DFT results

Within GGA-PBEsol, Ir₃NiSi₂ [No. 26] is found to have a DOS within ~0.4 eV of E_F of 0.575 states/eV per atom. Within r2SCAN meta-GGA, MnFe₃Ni₂ [No. 99] (remark: doubtful: it relaxed to a cell whose proportions differ from the given one's by over 8%) is found to have a DOS within ~0.4 eV of E_F of 0.746 states/eV per atom, an electron spin polarization in an energy window around E_F of -64.28 %, a C11 of 183.4 GPa, a C12 of 178.9 GPa, a C13 of 147.8 GPa and a C33 of 142.9 GPa. Within GGA-PBEsol, B_Si× in Mo₄MnB₂Si [No. 69] (32 atoms/cell) (remark: not the ground state) is found to have a DOS within ~0.4 eV of E_F of 0.631 states/eV per atom, an electron spin polarization in an energy window around E_F of 13.62 %, a cell spin magnetic moment of 8.018 Bohr magnetons and a largest single-site spin moment (m_max) of 1.902 Bohr magnetons. Within DFT-LDA, Hf_Ti (6-fold site) in Ti₄C₃Bi [No. 194] (12.5% Hf doping) is found to have a DOS within ~0.4 eV of E_F of 0.498 states/eV per atom. Ru₅AuGa₆ [No. 71] was studied in r2SCAN+rVV10+SOC, where its DOS within ~0.4 eV of E_F equals 0.426 states/eV per atom. Si_P in In₃PSb₂ [No. 164] (on 1 of 4 sublattice sites) was studied in r2SCAN+SOC, where its DOS within ~0.4 eV of E_F equals 0.474 states/eV per atom. Pd_Fe in bcc iron [No. 229] (6.25% Pd doping) was studied in GGA-PBEsol, where its DOS within ~0.4 eV of E_F equals 0.955 states/eV per atom, its electron spin polarization in an energy window around E_F equals 13.69 %, its cell spin magnetic moment equals 34.88 Bohr magnetons and its largest single-site spin moment (m_max) equals 2.400 Bohr magnetons. Within BEEF-vdW, In_Zn (12-fold site) in AgCu₄Zn₈ [No. 12] (on 1 of 16 sublattice sites) is found to have a DOS within ~0.4 eV of E_F of 0.188 states/eV per atom. Mo₂Zn₉Al₃ [No. 164] was studied in GGA-PBEsol, where its DOS within ~0.4 eV of E_F equals 0.273 states/eV per atom. Nb_Mn× in ZrNbMn₄ [No. 216] (24 atoms/cell) was studied in r2SCAN meta-GGA, where its DOS within ~0.4 eV of E_F equals 0.811 states/eV per atom, its electron spin polarization in an energy window around E_F equals 25.01 %, its cell spin magnetic moment equals 20.53 Bohr magnetons and its largest single-site spin moment (m_max) equals 2.154 Bohr magnetons. La_Ga× (4-fold site) in La₂Pt₄Ga₃Si [No. 115] (30 atoms/cell) was studied in r2SCAN meta-GGA, where its DOS within ~0.4 eV of E_F equals 0.529 states/eV per atom. Within SOGGA, Pt_Rh (site 3 of 3) in LaRh₃ [No. 12] (on 1 of 27 sublattice sites) is found to have a DOS within ~0.4 eV of E_F of 1.016 states/eV per atom. Hf substituting for Zr (site 2 of 2) in Zr4GaC2P [P-6m2] (25% Hf) was studied in mBEEF, where its DOS within ~0.4 eV of E_F equals 0.353 states/eV per atom. Within rev-vdW-DF2, ordered Ta₀.₆Nb₀.₄ [No. 139] is found to have a DOS within ~0.4 eV of E_F of 1.387 states/eV per atom. Vac_H× in γ-vanadium dihydride [No. 225] (24 atoms/cell) was studied in HSE06 hybrid DFT, where its DOS within ~0.4 eV of E_F equals 0.377 states/eV per atom. Rh₂In₂Sn [No. 127] was studied in GGA-PBEsol, where its DOS within ~0.4 eV of E_F equals 0.438 states/eV per atom. Within HSE06 hybrid DFT, Bi_Sn in Cu₇Sn [No. 225] (on 1 of 4 sublattice sites) is found to have a DOS within ~0.4 eV of E_F of 0.232 states/eV per atom. Within GGA-PBEsol, V_Au× (14-fold site) in Au₃AgZn₄ [No. 166] (32 atoms/cell) is found to have a DOS within ~0.4 eV of E_F of 0.250 states/eV per atom. Within HISS, Ca_Bi× in Ca₅Si₂Bi [No. 69] (32 atoms/cell) is found to have a DOS within ~0.4 eV of E_F of 0.275 states/eV per atom. Au_Zn× in NiAu₂Zn [No. 123] (32 atoms/cell) was studied in r2SCAN+rVV10, where its DOS within ~0.4 eV of E_F equals 0.450 states/eV per atom. BaCu2Al3 [P6/mmm] was studied in HSE06 hybrid DFT, where its DOS within ~0.4 eV of E_F equals 0.290 states/eV per atom. Within MS-B86bl, Tl_In in Y₅InGa₂ [No. 69] (on 1 of 4 sublattice sites) is found to have a DOS within ~0.4 eV of E_F of 0.932 states/eV per atom. Sn_Si× in Zr₅Sn₃Si [No. 193] (36 atoms/cell) was studied in HSE06 hybrid DFT, where its DOS within ~0.4 eV of E_F equals 0.446 states/eV per atom. Within rev-vdW-DF2, V_Ir× (site 1 of 3) in Ca₂Ir₅B₄ [No. 69] (44 atoms/cell) is found to have a DOS within ~0.4 eV of E_F of 0.223 states/eV per atom. Within BLYP, rock salt tantalum carbide is found to have a DOS within ~0.4 eV of E_F of 0.326 states/eV per atom. Co_Fe (site 2 of 3) in Hf₆Fe₅Ni [No. 12] (on 1 of 10 sublattice sites) was studied in GGA-PBEsol, where its DOS within ~0.4 eV of E_F equals 0.740 states/eV per atom, its electron spin polarization in an energy window around E_F equals 2.25 %, its cell spin magnetic moment equals 0.461 Bohr magnetons and its largest single-site spin moment (m_max) equals 0.337 Bohr magnetons. Ag_Al× (site 1 of 2) in Ag₃Al₄ [No. 146] (28 atoms/cell) was studied in r2SCAN+SOC, where its DOS within ~0.4 eV of E_F equals 0.315 states/eV per atom. Within DFT-LDA, P_S (next to 1 Mg and 3 Mn) in Mg₂CrMn₃S₈ [No. 166] (on 1 of 16 sublattice sites) is found to have a DOS within ~0.4 eV of E_F of 0.362 states/eV per atom, an electron spin polarization in an energy window around E_F of 68.92 %, a cell spin magnetic moment of 28.99 Bohr magnetons and a largest single-site spin moment (m_max) of 4.133 Bohr magnetons. YAuSi [P31m] was studied in GGA-PBEsol, where its DOS within ~0.4 eV of E_F equals 0.235 states/eV per atom. Au_Pd in Ta₃Pd₂ [No. 139] (25% Au doping) was studied in r2SCAN meta-GGA, where its DOS within ~0.4 eV of E_F equals 0.669 states/eV per atom. Within r2SCAN meta-GGA, a sheet of Hf2V2S4TeSe3 is found to have a DOS within ~0.4 eV of E_F of 0.370 states/eV per atom, an electron spin polarization in an energy window around E_F of 75.75 %, a largest single-site spin moment (m_max) of 1.443 Bohr magnetons and an enthalpy of mixing from the two-dimensional end members HfVS₂Te₂ and HfVS₂Se₂ of the same structure type of -3.923 meV atom⁻¹. Pd₂Cu₁₃ [No. 2] was studied in HSE06 hybrid DFT, where its DOS within ~0.4 eV of E_F equals 0.232 states/eV per atom.